Within PBEsol, MgCs2I2Br2 (I4/mmm, #139) is found to have a one-third of the trace of the high-frequency dielectric tensor of 3.384, a static refractive index n(0) averaged over directions of 1.840 and a linear birefringence (e-ray index minus o-ray index) of 0.004. Within r²SCAN+D3(BJ), Ga2AsPS6Se2 (P1, #1) is found to have a one-third of the trace of the high-frequency dielectric tensor of 5.619 and a static refractive index n(0) averaged over directions of 2.370. Within PBEsol, KAgZn3SO3 (Cm) (remark: doubtful) is found to have a one-third of the trace of the high-frequency dielectric tensor of 5.485 and a static refractive index n(0) averaged over directions of 2.342. AlY2Cu3O6 (C2/m, #12) was studied in PBEsol, where its one-third of the trace of the high-frequency dielectric tensor equals 5.394 and its static refractive index n(0) averaged over directions equals 2.322. Experiment gives unstrained Si3N4 (amorphous) an electronic permittivity of 4.2. Experiment gives unstrained Si3N4 (α, P31c) a refractive index of 2.1 (single crystal). alpha-Si3N4 (+6.75% shear strain between [0001] and [11-20]) was studied in r²SCAN+D3(BJ)-ATM, where its one-third of the trace of the high-frequency dielectric tensor equals 4.040 and its static refractive index n(0) averaged over directions equals 2.010. Bi2O2S (Pnnm, #58) (at 8 GPa) was studied in r2SCAN, where its one-third of the trace of the high-frequency dielectric tensor equals 9.744 and its static refractive index n(0) averaged over directions equals 3.122. Within PBEsol, Sb2InGaS6 (R3, #146) (remark: doubtful) is found to have a one-third of the trace of the high-frequency dielectric tensor of 12.59 and a static refractive index n(0) averaged over directions of 3.548. YAcNa2Te4 (P2/m, #10) was studied in r2SCAN, where its one-third of the trace of the high-frequency dielectric tensor equals 6.135 and its static refractive index n(0) averaged over directions equals 2.477. Within r2SCAN, BiIn2Pt4Ti4Sb (I-4, #82) (+4.5% uniaxial strain along [110]) (remark: doubtful) is found to have a one-third of the trace of the high-frequency dielectric tensor of 20.97 and a static refractive index n(0) averaged over directions of 4.579. Within r2SCAN, GaInSe2 (Cc, #9) (remark: doubtful) is found to have a one-third of the trace of the high-frequency dielectric tensor of 9.446 and a static refractive index n(0) averaged over directions of 3.073. Experimentally, CaNb2O6 (fersmite, Pbcn) has a refractive index of 2.07 (at 589 nm, least principal value, natural mineral, about 6 wt% rare-earth oxides and 2 wt% TiO2). CaNb2O6 (C2/m) (+0.5% biaxial strain in the (001) plane) was studied in r²SCAN+D3(BJ)-ATM, where its one-third of the trace of the high-frequency dielectric tensor equals 3.959 and its static refractive index n(0) averaged over directions equals 1.990. Al2Ag2SSe3 (C2, #5) was studied in SOGGA11, where its one-third of the trace of the high-frequency dielectric tensor equals 6.250 and its static refractive index n(0) averaged over directions equals 2.500. Within LDA, Sn3GeO8 (P-4m2, #115) is found to have a one-third of the trace of the high-frequency dielectric tensor of 4.020, a static refractive index n(0) averaged over directions of 2.005 and a linear birefringence (e-ray index minus o-ray index) of 0.012. Within r²SCAN+D4, Cd3MgS3Se (P3m1, #156) (-2.4% biaxial strain in the (0001) plane) is found to have a one-third of the trace of the high-frequency dielectric tensor of 5.168 and a static refractive index n(0) averaged over directions of 2.273. SnCs2F3Br (I4mm, #107) was studied in PBEsol, where its one-third of the trace of the high-frequency dielectric tensor equals 2.840, its static refractive index n(0) averaged over directions equals 1.685 and its linear birefringence (e-ray index minus o-ray index) equals -0.084. Hf2ZrGeO8 (I-4) was studied in r2SCAN, where its one-third of the trace of the high-frequency dielectric tensor equals 4.606, its static refractive index n(0) averaged over directions equals 2.146 and its linear birefringence (e-ray index minus o-ray index) equals -0.085. Within r²SCAN+D3(BJ)-ATM, Mg3Sr2O5 (Immm, #71) (+1.6% uniaxial strain along [001], other dimensions held) is found to have a one-third of the trace of the high-frequency dielectric tensor of 3.440 and a static refractive index n(0) averaged over directions of 1.855. Within PBEsol+D3(BJ)-ATM, RbTaF6 (Fm-3m) is found to have a one-third of the trace of the high-frequency dielectric tensor of 1.730, a static refractive index n(0) averaged over directions of 1.315 and a linear birefringence (e-ray index minus o-ray index) of 0.000. Sr3PbS4 (P4/mmm, #123) was studied in LDA (remark: doubtful), where its one-third of the trace of the high-frequency dielectric tensor equals 7.383 and its static refractive index n(0) averaged over directions equals 2.717. Pb2CaSrO6 (Pmc21, #26) was studied in PBEsol (remark: doubtful), where its one-third of the trace of the high-frequency dielectric tensor equals 6.308 and its static refractive index n(0) averaged over directions equals 2.512. Cs2ThI6 (P-3m1) was studied in r²SCAN+D4, where its one-third of the trace of the high-frequency dielectric tensor equals 3.559, its static refractive index n(0) averaged over directions equals 1.887 and its linear birefringence (e-ray index minus o-ray index) equals -0.030. Mg2Sr4Sb3As (Cm, #8) was studied in r2SCAN, where its one-third of the trace of the high-frequency dielectric tensor equals 8.118 and its static refractive index n(0) averaged over directions equals 2.849. Within r²SCAN+D4, AgK3Rb2O2Te (Pmm2, #25) is found to have a one-third of the trace of the high-frequency dielectric tensor of 3.214 and a static refractive index n(0) averaged over directions of 1.793. Within r²SCAN+D3(BJ)-ATM, CdZn2SSe2 (Cm) (+3% uniaxial strain along [100], other dimensions held) is found to have a one-third of the trace of the high-frequency dielectric tensor of 6.214 and a static refractive index n(0) averaged over directions of 2.493. Within r²SCAN+D4, RbK3Na4S4 (I4mm) is found to have a one-third of the trace of the high-frequency dielectric tensor of 3.259, a static refractive index n(0) averaged over directions of 1.805 and a linear birefringence (e-ray index minus o-ray index) of 0.008. Within r2SCAN, Be2LiNa3S4 (Cm, #8) is found to have a one-third of the trace of the high-frequency dielectric tensor of 3.829 and a static refractive index n(0) averaged over directions of 1.957. Within PBEsol, Ba4PI4Br (C2/m, #12) is found to have a one-third of the trace of the high-frequency dielectric tensor of 4.294 and a static refractive index n(0) averaged over directions of 2.072. SrBaK2I6 (R3, #146) was studied in r²SCAN+D4, where its one-third of the trace of the high-frequency dielectric tensor equals 2.904, its static refractive index n(0) averaged over directions equals 1.704 and its linear birefringence (e-ray index minus o-ray index) equals 0.000. Cs2SrPb2Se4 (C2/m) was studied in PBEsol (remark: doubtful), where its one-third of the trace of the high-frequency dielectric tensor equals 6.274 and its static refractive index n(0) averaged over directions equals 2.505. Within GAM, NbTl3O4 (Imm2, #44) (at 2 GPa) is found to have a one-third of the trace of the high-frequency dielectric tensor of 5.320 and a static refractive index n(0) averaged over directions of 2.307. Hg2Ag2P2Se7S (P1, #1) was studied in r2SCAN, where its one-third of the trace of the high-frequency dielectric tensor equals 8.100 and its static refractive index n(0) averaged over directions equals 2.846. Sc3RbK2Te6 (Cm, #8) was studied in r2SCAN, where its one-third of the trace of the high-frequency dielectric tensor equals 6.953 and its static refractive index n(0) averaged over directions equals 2.637.